| Formula | Case | Method | Remark | Result |
|---|---|---|---|---|
| the reaction HCOOH* → HCO* + OH* on Ru(0001) precovered with 2.9 CH2CHCH2 per nm² | 1.02 nm² cell | harmonic transition-state theory on optB88-vdW//rev-vdW-DF2 | the same calculation in rev-vdW-DF2 missed its lab check on clean surfaces' barriers; an adsorbed state may be short-lived | log10 of the backward rate constant in s⁻¹ (300 °C, per site at unit coverages) 7.3 |
| the reaction N2O* → N2* + O* on Mo(110) precovered with 2.3 (Cp) per nm² | 1.75 nm² cell | harmonic transition-state theory on rev-vdW-DF2 | this method missed its lab check on clean surfaces' barriers | log10 of the backward rate constant in s⁻¹ (300 °C, per site at unit coverages) -13.0; log10 of the reaction probability per collision from the gas (300 °C, if the layer doesn't block it) 0.0 |